First-principles data

With HSE06, we obtain for SnCuF$_6$ (P-1) (uniaxial strain ∥ [010]: -4.5%, transverse dimensions constant) a calculated energy band gap of 4.25 eV.
Calculations on Ru$_4$GeSi (P4/mmm) with rev-vdW-DF2 yield a calculated energy band gap of 0.00 eV.